We ran rev-vdW-DF2 on WF₂* on Si-terminated t-WSi₂(112) (remark: some starts fell apart, so it may be short-lived) and found that its shortest adsorbate-to-substrate W–Si bond distance is 2.50 Å, its shortest W(adsorbate)–W(surface) bond length is 3.29 Å and its intramolecular W–F bond length of the adsorbed species is 1.93 Å.